Compound  Space group  System  Theory  Theoretical bandgap [eV]
GdPdSb  -  (101̄0)-oriented film, about 8 Å thick, with platinum in place of the outermost palladium  hybrid DFT (HSE06)  0.00
Ca₃Mg₂Ag(110) surface  P4/mmm  5.2-Å-thick slab  MGGAC  0.00
Cd₂Hg₂ZnS₅(010) surface  Cm  6.1-Å-thick slab  DFT (PBEsol)  1.42
CoNiPt₂Se₈  P1  -  hybrid DFT (HSE06)  0.00